1. gaseous InMe(OEt), name: ethoxo(methyl)indium: binary-encounter-Bethe (BEB) theory on G0W0 levels//ωB97X-D3(BJ) (remark: not checked against measurements) electron energy at the peak of the ionization cross section 76 eV
2. Ge, F–S complex (F_i–S_Ge), lowest-energy structure taken separately for each charge: r²SCAN (remark: one charge would lose its carrier to a band) transition level above valence band (+1/-1) 0.52 eV, pressure coefficient of the transition level's height above the valence band (+1/-1) -1 meV/GPa, pressure coefficient of the transition level's depth below the conduction band (+1/-1) 47 meV/GPa
3. RuTi (space group Pm-3m), F migration by the interstitial mechanism: RPBE on rescaled r²SCAN geometries (remark: not checked against measurements) migration barrier for diffusion in three dimensions (without zero-point energy) 0.45 eV, migration barrier for diffusion in three dimensions (with zero-point energy from r2SCAN) 0.45 eV
4. Ca/Ti co-substituted wurtzite AlN with cation-site fractions of 16.7% Ca and 16.7% Ti, film orientation (0001), biaxial strain +3%, one Al32Ca8Ti8N48 SQS, switching path: uniform, via layered hexagonal: r²SCAN (remark: not checked against measurements) switching barrier 171.8 meV per formula unit, energy of the reversed state relative to the start, with the dopants left in place -4.8 meV per formula unit, spontaneous polarization (half the charge switched along c) 103.7 μC/cm²
5. Si3N4/Si(001), N atom (bonded to 1 H at 1.03 Å and 3 Si at 1.84 to 1.89 Å; 3.4 Å from the defect's centre; 1.4 Å into the amorphous Si3N4 from the interface) at interstitial H (charge +1; 0.4 Å into the amorphous Si3N4 from the interface) in a stack: r²SCAN ΔSCF on HSE06 geometries (remark: atoms' shifts narrowly missed their lab check; one small model of the interface; a bond of the stack has broken) core-level N 1s binding-energy shift (relative to the same atom without the defect) 2.25 eV
6. amorphous Ga-Zn oxide (Ga:Zn = 1:2), O atom (bonded to 1 Ga and 3 Zn; 3.06 Å from the defect) at an O vacancy holding one H (charge -1; as H on metal; the missing O was bonded to 4 Zn; nearest metals Zn at 1.8 Å, Zn at 1.8 Å, Zn at 2.0 Å, Zn at 2.2 Å and Ga at 3.1 Å): LAK on r²SCAN geometries (remark: such values missed their lab check; a learned potential made the glass; it may ionize in a larger cell; metals trap two of the electrons, and in HSE06 such forms are almost never as stable as charge +1) quadrupole coupling C_Q of ¹⁷O -3.11 MHz
7. In-Ga-Zn oxide (amorphous, 1:3:6 metal atomic ratio), O atom (bonded to 2 Ga and 1 Zn; 3.08 Å from the defect) (the lower in coupling of 2 such) at an O vacancy (charge +2; the missing O was bonded to 1 Ga and 3 Zn; nearest metals Ga at 2.0 Å, Zn at 2.1 Å, Zn at 2.7 Å, Zn at 2.8 Å and Ga at 3.4 Å): r²SCAN (remark: such values missed their lab check; a learned potential made the glass) quadrupole coupling C_Q of ¹⁷O 5.40 MHz, field-gradient asymmetry η 0.51
8. GaP, substitutional Zr on the Ga site, charge -1, spin 1, about Td symmetry, nucleus: P with 4 Ga at 2.35 to 2.37 Å, 4.53 Å from the atom with the most spin, mean of 12 alike: PBEsol on HSE06 geometries (remark: a mean over unlike nuclei or directions; the isotropic part lacks core polarization; in a test radical the isotropic part was over 25% off the all-electron value) isotropic ³¹P hyperfine coupling a -1.06 MHz, axial ³¹P hyperfine coupling b (A∥ = a + 2b) 0.59 MHz
9. tetragonal rutile SnO2, substitutional Pd on the Sn site, lowest-energy structure taken separately for each charge: r²SCAN (remark: not checked against measurements) relaxation volume (charge 0) -4.2 Å³, slope of the formation energy with tensile biaxial strain in the (001) plane (charge 0) 70 meV/%, slope of the formation energy with tensile strain under uniaxial stress along [100] (charge 0) 14 meV/%
10. IrCl(CO) adsorbed on Si-terminated IrSi(011) (axes b < a < c) precovered with 2.5 Cl per nm², cell cross-section 1.57 nm^2: rev-vdW-DF2 (remark: an adsorbed state may be short-lived) shortest bond from adsorbate Ir to surface Si 2.30 Å, shortest bond from adsorbate Ir to surface Ir 2.70 Å, Ir-C bond length within the adsorbate 1.87 Å, C-O bond length within the adsorbate 1.15 Å, Ir-Cl bond length within the adsorbate 2.37 Å
11. freestanding ZnO thin film with (110) surfaces and 10 cation layers derived from the Fm-3m rocksalt structure, 2×2 in-plane cell, uptake of 3 H2O per face per 51 Å²: LDA on r²SCAN+rVV10 geometries (remark: the same calculation in r2SCAN+rVV10 missed its lab check) surface energy (mean of both faces, relative to the crystal and free H2O at 0 K) -0.2 J/m2, energy change from the bare film (per H2O taken up, negative if favorable) -2.193 eV
12. In-Ga-Zn oxide (amorphous, 2:1:1 metal atomic ratio), O atom (bonded to 3 In; 2.89 Å from the defect) at an O vacancy holding one H (charge -1; as H on metal; the missing O was bonded to 1 In, 1 Ga and 1 Zn; nearest metals Ga at 1.5 Å, In at 1.8 Å, Zn at 2.1 Å, In at 3.6 Å and In at 3.6 Å): r²SCAN (remark: not checked against measurements; a learned potential made the glass; it may ionize in a larger cell; metals trap two of the electrons, and in HSE06 such forms are almost never as stable as charge +1; without the cell's charged background, about 0.2 eV higher per unit of positive charge; with the core hole its sign may differ) initial-state O 1s binding-energy shift (relative to its element's mean in the defect-free film) -0.94 eV, initial-state O 1s binding-energy shift (relative to the same atom without the defect) -0.11 eV